Calculated properties

crystal  method  remark  thermochemical threshold at 0 K [eV]
Cl⁻ + GeH2F⁺ ion-pair channel of gas-phase GeH2FCl under electron impact  PBE0-D3(BJ)//ωB97X-D3(BJ)  not checked against measurements  8.93